Calculated properties

tetragonal Ni9Pt in P4/mmm
functional: DFT-r2SCAN
average volume per atom: 11.1 Å3/atom

trigonal CMg2V2 in P-3m1
functional: DFT (LDA)
shear elastic modulus: 61 GPa
E: 139 GPa

CaAg2SiSe4 in I222
functional: r2SCAN+rVV10
formation energy: -0.79 eV/atom

CuS4O13 in P21/c
functional: r2SCAN+U+rVV10
bulk modulus K: 20 GPa

monoclinic silicon monoselenide in P21/c
functional: r2SCAN+rVV10
bulk modulus K: 28 GPa

tetragonal C5N4Ta4Zr5 in I4/mmm
functional: DFT-r2SCAN
net magnetic moment μ: 0.00 μB per atom

trigonal BSe3W in P-3m1
functional: an optimally tuned hybrid with spin-orbit coupling
computed band-gap energy: 1.53 eV

monoclinic Mg3O10W2 in C2/c
functional: r2SCAN+U
bulk modulus K: 119 GPa

pseudobrookite-type trititanium pentoxide
functional: DFT-r2SCAN
net magnetic moment μ: 0.25 μB per atom

tetragonal Be2IP in I-42d
functional: DFT-r2SCAN
average volume per atom: 19.8 Å3/atom

WTe2 in Pmn21
functional: r2SCAN+rVV10
formation energy: -0.10 eV/atom
experiment: formation enthalpy = -38 kJ/mol (single crystal, 298.15 K, fluorine combustion calorimetry)

tetragonal O4TiW(100) slab in I41md
functional: PET-MAD
adsorption energy of intact NH3 from a machine-learned potential, with geometries optimized by the same potential: -2.03 eV

hexagonal CaP2Pd2Tb(11-28) slab in P63/mmc
functional: DFT-r2SCAN
WF: 3.90 eV

tetragonal GaOsW2 in P4/nmm
functional: DFT-r2SCAN
average volume per atom: 15.0 Å3/atom

trigonal CaGaMn2SiTe6 in P31c
functional: DFT-r2SCAN
density: 5.33 g cm⁻³
cohesive energy: 3.28 eV/atom
total DOS at the Fermi energy: 0.214 per eV per atom

monoclinic manganese(II) hexafluoroarsenate in P21
functional: r2SCAN+U+rVV10
formation energy: -2.43 eV/atom

tetragonal FrGaTe2 in I4/mcm
functional: r2SCAN+rVV10
shear elastic modulus: 11 GPa
E: 28 GPa

monoclinic AlNaSTe in C2/c, against: water
functional: G₀W₀@r2SCAN
computed QP gap at the G0W0 level: 3.86 eV

triclinic Ga5V5O20·H2O in P1
functional: DFT-r2SCAN
net magnetic moment μ: 0.00 μB per atom

hexagonal Al3CV2 in P63/mmc
functional: r2SCAN+rVV10
bulk modulus K: 141 GPa

tetragonal BaCsF5Mg in P4/nmm
functional: DFT-HSE06
computed smallest direct band-gap energy Eg,dir: 7.95 eV

CsBaAu3 in Pmmn, (001) surface
functional: DFT-r2SCAN
surface energy per unit area: 0.13 J/m^2

orthorhombic perovskite strontium hafnate in Pnma, oxygen monovacancy (VO)
functional: the study of a defect in DD-RSH-CAM (with r2SCAN's lattice and size correction)
DD-RSH-CAM depth of the anion-vacancy donor level below the CBM: 1.89 eV
DD-RSH-CAM energy separation between the deepest defect level and the nearer of the VBM and CBM: 2.83 eV

monoclinic MgN18Nb35(201) slab in Cm
functional: DFT-r2SCAN
surface energy per unit area: 2.67 J/m^2

tetragonal ordered Ag2Te0.5S2.5 in I4/m
functional: DFT-r2SCAN
formation energy: -0.04 eV/atom

tetragonal LiMnTe2 in I-42d
functional: DFT-r2SCAN
density: 4.32 g cm⁻³
cohesive energy: 2.95 eV/atom
total DOS at the Fermi energy: 0.404 per eV per atom

Mn4Ir6Ga3 in I4/mmm
functional: DFT-r2SCAN
density: 14.35 g cm⁻³
signed distance to the hull of all other phases (positive above): 68 meV per atom
cohesive energy: 5.34 eV/atom
total DOS at the Fermi energy: 0.45 per eV per atom

tetragonal zinc antimonate in P42/mnm
functional: the study of doping limits (r2SCAN, against HSE06's band edges)
p-type doping limit above the VBM: 1.56 eV
n-type Fermi-level limit below EC: -1.44 eV

V4Al2CN in P-3m1
functional: DFT-r2SCAN
net magnetic moment μ: 0.00 μB per atom

Pt3Rh6Se16 in P-1
functional: r2SCAN+rVV10
average volume per atom: 19.7 Å3/atom

triclinic B2Eu2O5 in P-1
functional: DFT-r2SCAN
remark: the magnetic order is undecided
largest local moment: 6.70 μ_B
Js: 1.31 T
energy gain of the FM state over the most stable alternative spin configuration: 1 meV per magnetic atom

orthorhombic GaGeIr2O8 in Immm
functional: DFT-r2SCAN
shear elastic modulus: 116 GPa
E: 302 GPa